Formula & Theory & Remark & Result \\
\hline
NbN/AlN (6 ML)/GaN at −2.4% strain with In in channel plane 2 & LDA & planes in order from the GaN & sheet electron density 10.5 10¹²/cm²; ⟨Φ$_{B}$⟩ 1.95 eV; buckling height of the least buckled nitride plane 0.59 Å; 2DEG depth z$_{2DEG}$ 3.51 Å; sub-band splitting 1.08 eV \\
TiC on 14 monolayers of aluminum nitride on GaN at a strain of +0.5% & PBE & planes in order from the GaN & sheet electron density 17.6 10¹²/cm²; ⟨Φ$_{B}$⟩ 2.00 eV; buckling height of the least buckled nitride plane 0.57 Å; 2DEG depth z$_{2DEG}$ 12.4 Å; sub-band splitting 0.330 eV \\
NbC on thirteen monolayers of aluminum nitride on GaN strained by −2.2%, with indium in atomic plane 2 of the channel & PBE & planes in order from the GaN & sheet electron density 24.0 10¹²/cm²; ⟨Φ$_{B}$⟩ 2.11 eV; buckling height of the least buckled nitride plane 0.61 Å; 2DEG depth z$_{2DEG}$ 3.77 Å; sub-band splitting 1.04 eV \\
TiN on nitride planes Al·Al·Al·Al·Al·Al·Al·Al·Al·Al·Al·Ga·Ga·Ga on GaN at −1% strain, In in channel plane 2 & LDA & planes in order from the GaN & sheet electron density 24.6 10¹²/cm²; buckling height of the least buckled nitride plane 0.56 Å; 2DEG depth z$_{2DEG}$ 3.44 Å; sub-band splitting 0.951 eV \\
Hf on nitride planes Al·Ga·Al·Al·Ga·Al·Al·Ga·Al·Al on GaN at −1% strain, In in channel plane 2 & PBE & planes in order from the GaN & sheet electron density 14.8 10¹²/cm²; ⟨Φ$_{B}$⟩ 1.16 eV; buckling height of the least buckled nitride plane 0.59 Å; 2DEG depth z$_{2DEG}$ 3.58 Å; sub-band splitting 0.936 eV \\
HfN/AlN (11 ML)/GaN at −2% strain with In in plane 3 of the channel & DFT (PBEsol) & planes in order from the GaN & sheet electron density 36.0 10¹²/cm²; ⟨Φ$_{B}$⟩ 1.51 eV; buckling height of the least buckled nitride plane 0.59 Å; 2DEG depth z$_{2DEG}$ 5.63 Å; sub-band splitting 1.18 eV \\